Computed values

crystal & symmetry & system & functional & Bader charge of Ge (mean over 3 atoms 2.7 Å from the defect's centre) [e] & Bader charge of Ge (mean over 3 atoms 3.3 Å from the defect's centre) [e] & Bader charge of Ge (mean over 5 atoms 4.0 Å from the defect's centre) [e] & Bader charge of Ge (mean over 3 atoms 4.8 Å from the defect's centre) [e] & Bader charge of Ge (mean over 2 atoms 5.2 Å from the defect's centre) [e] \\
\hline
diamond-cubic Ge & Fd-3m & C on Ge's site next to Sb on Ge's site, at the measured lattice, charge +1 & r2SCAN meta-GGA & 0.33 & -0.01 & -0.01 & -0.01 & 0.00 \\